Simulation summary

Within LC-ωPBE-D3(BJ)/SMD//B3LYP-D4, cleavage of the Si–C bond in Si(OH)$_3$-CH$_3$, a molecular model of low-k organosilicate glass, by the F⁻ ion in water (microsolvated by 4 extra waters, 1 mol/L etchant, associative route) (remark: this method missed its lab check) is found to have a relative Gibbs energy of the pre-reactive complex (25 °C, separated reactants as zero) of 17.5 kJ/mol, a Gibbs free energy change at 25 °C from the separated reactants to transition state 1 (Si-F bond-forming step) of 59.1 kJ/mol, a relative Gibbs energy of the intermediate adduct (25 °C, separated reactants taken as zero) of 46.2 kJ/mol, a Gibbs free energy change ΔG on going from the separated reactants to the second TS (Si–C scission and hydrogen transfer) at 25 °C of 173.6 kJ/mol and a ΔG of the product complex vs. separated reactants (25 °C) of -59.3 kJ/mol.
Within DFT-HSE06, Pd on the Ga site in luzonite Ga$_{0.75}$Al$_{0.25}$As (ordered alloy, chemical potentials referenced to the elemental phases) (remark: a hybrid suits this metal reservoir poorly; not checked against measurements) is found to have a formation energy (E$_F$ = E$_g$/2) of 1.90 eV, a stable charge state q at midgap E$_F$ of -1 e, a defect formation energy of the +1 charge state for E$_F$ at the valence band edge of 1.86 eV, a defect formation energy of the 0 charge state for E$_F$ at the valence band edge of 2.09 eV, a defect formation energy of the -1 charge state for E$_F$ at the valence band edge of 2.74 eV and a defect formation energy of the -2 charge state for E$_F$ at the valence band edge of 3.88 eV.
TiI4 on Al-terminated Al3Ti(110) with 5.7 preadsorbed C2H5 per nm² (supercell area of 1.4 nm²) was studied in rev-vdW-DF2 (remark: this method missed its lab check on clean surfaces; it binds differently on the clean surface), where its ΔE$_{ads}$ relative to the clean surface (positive = weaker adsorption) equals 1.95 eV.
polar orthorhombic (Pca21) HfO$_2$ with Y on 6.25% of the cation sites and Ta on 6.25% of the cation sites (Hf$_{28}$Y$_2$Ta$_2$O$_{64}$ SQS (one configuration), (001) film strained biaxially by 0%, collective polarization reversal, o-t-o path) was studied in r²SCAN+rVV10 (remark: this method missed its lab check; real films switch at far lower fields), where its theoretical intrinsic coercivity from the steepest slope of the polarization-reversal path, forward equals 16.0 MV/cm and its E$_c$,int from the path's maximum slope, backward direction equals 16.6 MV/cm.